Calculated properties

## ScRhZn3Cd (R3m)
hybrid DFT (HSE06) results
calculated density: 7.957 g/cc
⟨dNN⟩: 2.673 Å
cell parameter a: 5.064 Å
unit cell dimension c: 12.87 Å
average distance d_avg from Zn to the 6 nearest atoms: 2.553 Å
average distance d_avg from Cd to the 6 nearest atoms: 2.595 Å

## CdCs₂K₂P₂ (R3̄m, no. 166)
PET-MAD-S 1.6 (machine-learned potential) results
bulk modulus B: 17 GPa

## LaCoGa3 (I4mm)
PET-OMat-S (machine-learned potential) results
formation energy per atom: -0.51 eV per atom

## tetragonal calcium tungstate, ε = +3% along [001], all other strain components zero
SevenNet-l3i5 (machine-learned potential) results
min. optical phonon freq. at Γ (imag. as negative): 67.66 cm⁻¹

## BaBiCaPb (Pmmm, no. 47)
MS-B86bl results
average volume per atom: 35.2 A^3/atom

## MgSb₂Sr₂ (Cmc2₁, no. 36)
r²SCAN+SOC results
me*: 0.31 m_e

## NbNiAs (P-62m), on the lattice of MoNiAs
DFT (r2SCAN) results
ab-plane electron-phonon resistivity at 300 K: 62.64 μΩ cm
c-axis ρe-ph at 300 K: 47.02 μΩ cm
λe-ph: 0.469
300 K electron mean free path: 3.962 nm

## SnGe3S2Se2 (R3m), -1.5% biaxial strain in the (0001) plane, other dimensions held
DFT (PBEsol) results
min. optical phonon freq. at Γ (imag. as negative): 57.75 cm⁻¹